Computed values

Within r2SCAN+SOC, the Ga_{Si} defect (next to 3 Co, 1 Ni and 1 Si) in HfCoNiSi2 in C2/m (1-in-12 replacement) (remark: doubtful: it includes the strain energy of another functional's geometry) is found to have a substitutional energy of 1.1 eV.
P substituting for C (next to 2 Hf and 4 Ta) in HfTa3C4 in Pm-3m (1 in 16) was studied in DFT (PBE) (remark: doubtful), where its substitutional energy equals 1.7 eV.
The Hf_{Nb} defect in Ta2NbC2Si in I4mm (1-in-5 replacement) was studied in PET-MAD-S 1.6 (machine-learned potential), where its substitutional energy equals -0.3 eV.
Li substituting for Zn (site 3 of 3) in Zn3In2S6 in P3m1 (1 in 9) was studied in PET-OMat-S+D3(BJ) (machine-learned potential), where its substitutional energy equals -1.2 eV.
Within DFT (PBE), In substituting for Sb in Hf6NiSb2 in P31m (1 in 6) is found to have a substitutional energy of 1.3 eV.
Within PBE+D3, the Se_{Sb} defect in ordered AlAs0.6Sb0.4 in C2 (1-in-6 replacement) (remark: doubtful: it includes the strain energy of another functional's geometry) is found to have a substitutional energy of -0.4 eV.
Within MACE-MPA-0 (machine-learned potential), Ta substituting for Mo in TiMo in Pm-3m (1 in 16) is found to have a substitutional energy of 0.3 eV.
Within DFT (PBE), the C_{N} defect (next to 4 In and 2 Sc) in Sc2InN3 in I4/mmm (1-in-15 replacement) is found to have a substitutional energy of 3.2 eV.
Within PET-OMat-S (machine-learned potential), the In_{Ge} defect in LaAl2Ge2 in P-3m1 (1-in-12 replacement) is found to have a substitutional energy of 1.1 eV.
Within r2SCAN+D3(BJ), Sb substituting for Te (site 2 of 4) in In3Ga3Se2Te4 in Cm (1 in 12) is found to have a substitutional energy of 1.5 eV.
Rb substituting for Cs in vacancy-ordered double perovskite Cs2SnCl6 in Fm-3m (1 in 8) was studied in SevenNet-0 (machine-learned potential), where its substitutional energy equals 0.2 eV.
Within DFT (PBEsol), the Bi_{Ge} defect in GeSi2 in P-3m1 (biaxial ε∥ = +1% in (0001) ({111} in cubic indices), 1/8 substitution) is found to have a substitutional energy of 1.5 eV.
Within DFT (PBEsol), the Ge_{Si} defect (next to 4 Pd, 4 Si and 3 Ti) in TiPdSi2 in Pmn2_1 (1-in-16 replacement) is found to have a substitutional energy of 0.4 eV.
The Cu_{Fe} defect in LiFeP in P4/nmm (1-in-8 replacement) was studied in r2SCAN+rVV10 (remark: doubtful: it includes the strain energy of another functional's geometry), where its substitutional energy equals 0.2 eV.
Within PBE+rVV10L, the Pd_{Co} defect in B20 CoSi (1-in-16 replacement) (remark: doubtful: it includes the strain energy of another functional's geometry) is found to have a substitutional energy of 0.8 eV.
The In_{Sn} defect in SnSSe in I4_1md (1-in-8 replacement) was studied in r2SCAN meta-GGA, where its substitutional energy equals 0.4 eV.
The Sn_{In} defect (site 2 of 2) in In2GaSb3 in P3m1 (1-in-8 replacement) was studied in AM05 (remark: doubtful: it includes the strain energy of another functional's geometry), where its substitutional energy equals 0.6 eV.
The Zn_{Al} defect in alpha-YAl3 (1-in-18 replacement) was studied in MACE-MPA-0 (machine-learned potential), where its substitutional energy equals 0.2 eV.
Within r2SCAN meta-GGA, the Cl_{O} defect (next to 1 W) in K2TiWO6 in Amm2 (1-in-18 replacement) (remark: doubtful: it includes the strain energy of another functional's geometry) is found to have a substitutional energy of 2.1 eV.
Within LAK, C substituting for N in ZrN in P63/mmc (under +0.8% of biaxial strain in the (0001) plane, 1 in 18) (remark: doubtful: it includes the strain energy of another functional's geometry) is found to have a substitutional energy of 1.9 eV.
Within DFT-LDA, the Bi_{Ti} defect (site 3 of 3) in TiSiC2 in P3m1 (1-in-9 replacement) (remark: doubtful: it includes the strain energy of another functional's geometry) is found to have a substitutional energy of 4.1 eV.
Within DFT (PBE), the Cr_{Nb} defect (6-fold site) in Nb3B2 in P4/mbm (1-in-18 replacement) is found to have a substitutional energy of 1.4 eV.
Within DFT (PBE), the Ta_{W} defect in TiWCS in P-6m2 (1-in-8 replacement) (remark: doubtful: it includes the strain energy of another functional's geometry) is found to have a substitutional energy of -1.6 eV.
The C_{N} defect (site 2 of 3) in B2NP in Cm (1-in-6 replacement) was studied in LAK (remark: doubtful: it includes the strain energy of another functional's geometry), where its substitutional energy equals 1.4 eV.